Computed values

| formula | space group | case | functional | remark | result |
|---|---|---|---|---|---|
| BaLa2NiO5 | P-42_1m | - | r²SCAN+U | - | bulk elastic modulus 93 GPa |
| Dy10TiSi9O34 | Cm | - | r²SCAN | - | ΔE_f -3.5 eV per atom |
| CaLu2HfSe6 | C2/m | - | r²SCAN | - | magnetization M 0.0 μB per atom |
| antifluorite diberyllium carbide | - | - | QSGW | - | lowest direct quasiparticle bandgap at the QSGW level 6.02 eV |
| (211) Li2MgSiTe4 surface | I-4 | - | r²SCAN+rVV10 | - | E_surf 0.5 J m⁻² |
| GaCr3O6 | I4_1/amd | - | HSE06 | - | average volume per atom 11 Å^3/atom |
| ScSbO4 | P2/c | - | r²SCAN+rVV10 | - | ΔE_f -2.6 eV per atom |
| Lu2SeS2 | Fddd | point defect Cl(S) | a hydrogen-like model (on r²SCAN+rVV10's band mass) | a hydrogen-like estimate | deepest defect level from the nearest band edge (HSE06) 0.03 eV; chlorine donor binding energy below the conduction band edge with the HSE06 hybrid functional 0.03 eV |
| LaNb2Al4 | I4/mmm | - | r²SCAN | - | ΔE_f -0.4 eV per atom |
| ordered Ba2.5Sr0.5MgSi2O8 | P2 | - | r²SCAN | - | magnetization M 0.0 μB per atom |
| monoclinic gadolinium molybdate | - | - | HSE06 | the magnetic order is undecided | magnetization M 0.0 μB per atom |
| CsBa2La18Cu32Au6 | R-3m | - | r²SCAN | - | crystal density 7.41 g/cc; cohesive energy 4.03 eV per atom; N(E_F) 0.651 per eV per atom |